{"formula": "borophosphosilicate glass with a 3:2:14 molar ratio of boron to phosphorus to silicon (model composition Si₂₈B₆P₄O₇₅)", "case": "reaction P-O + CH3OH → P-OCH3 + H-O of one molecule with one P-O bond, at one 1.59 Å bond picked as typical, with the attacked P bonded to 4 O, and the leaving O to 1 P and 1 Si at an angle of 129° to the bond, at the transition state", "xc": "r2SCAN+rVV10", "remark": "the glass is a bond-switching model; other bonds change too; the highest of 3 saddles; the H passes by way of another atom; a higher saddle may lie on the way", "Bader atomic charge Q of the attacked phosphorus centre [e]": 3.79, "partial charge (Bader) on the leaving O [e]": -1.53, "partial charge (Bader) on the molecule's O [e]": -1.36, "Bader charge on the transferred H atom [e]": 0.67}